Computed values

[r2SCAN+rVV10] β-Si3N4 (0001) surface without adsorbates, Co atom (bonded to 4 C and Co, and to N and Si of the surface) of intact adsorbed dicobalt hexacarbonyl tert-butylacetylene, coverage = 0.67/nm2 (remark: the surface is metastable, as it has a lower form; partly dissociated, with a bond stretched by over 18%; at best metastable, as a reacted form is lower; a bond of the surface opens): shortest bond length Co-C = 1.71 Å, longest bond length Co-C = 2.31 Å, bond length Co-Co = 2.60 Å, bond length Co-N (to the surface) = 2.14 Å, bond length Co-Si (to the surface) = 2.22 Å, height above the adsorbate-free surface's top heavy atom = 1.2 Å